Computed values

In experiments on unstrained BiTe (tsumoite, P-3m1), the density is 8.16 g/cm³ (natural mineral, directly measured). At the r2SCAN level, BiTe (space group Fm-3m) (-1.5% biaxial strain in the (001) plane) shows a crystal density of 8.470 g/cm^3, an average nearest-neighbour interatomic distance of 3.186 angstrom, a minimum distance from Te to its nearest neighbors of 3.186 angstrom, a first-shell Te bond distance (max.) of 3.251 angstrom and an out-of-plane strain ε⊥ for the (001) orientation of 0.521 %. At the r2SCAN level, PdPtSi2 (space group No. 99) (+0.5% strain applied along the [100] axis) shows an electronic density of states near the Fermi level (within about 0.2 eV) of 0.180 states/eV per atom, a Fermi-surface average of vF of 7.646 10⁵ m/s, an E_strained − E_unstrained of 0.144 meV atom⁻¹ and a σ_uniaxial (tensile > 0) of 0.572 GPa. According to HSE06+D3, Cl (space group No. 64) (+0.75% strain applied along the [100] axis) (remark: doubtful) has a harmonic mean of the directional hole effective masses of 7.072 mₑ. At the r2SCAN+D3(BJ) level, W2V2STe7 (space group No. 156) shows a net spin moment of 0.17 μB per atom. At the HSE06 level, Mg4CuGa (space group I422) shows a calculated band gap Eg of 0.00 eV. At the PBEsol level, Sc2PdAg (space group Fm-3m) shows a calculated band gap Eg of 0.00 eV. According to SevenNet-0 (machine-learned potential), Ca4Cu3Zn (space group No. 25) has a bulk elastic modulus of 33 GPa. At the N12 level, Ru2PdNiSiGe3 (space group No. 8) (remark: doubtful: it includes the strain energy of another functional's geometry) shows an E_f of -0.50 eV/atom. According to r2SCAN+D3(BJ), AsOF (space group Cc) (+3% biaxial strain in the (100) plane, other dimensions held) has a calculated smallest direct gap of 4.762 eV. According to optB88-vdW, C26H8I2F14N2O4 (space group No. 2) (remark: doubtful: it includes the strain energy of another functional's geometry) has an E_f of -0.69 eV/atom. At the PBEsol level, In3Ga2N5 (space group I-4m2) shows an average volume per atom of 13.7 Å³ per atom. According to PET-OMAD-S (machine-learned potential), Mg2Ag3Cd3 (space group No. 187) (-0.8% strain applied along the [1-100] axis) has an E_strained − E_unstrained of 0.327 meV atom⁻¹ and a σ_uniaxial (tensile > 0) of -0.716 GPa.